Crystal; Space group; Theory; Formation energy [eV/atom]
Sr2LaCoO5; Pmma; HSE06; -2.61
Ba3RuO5; Cmmm; r²SCAN; -2.41
Sn3MoO6; Pc; r²SCAN+rVV10; -1.27
YC; C2/m; r²SCAN+rVV10; -0.45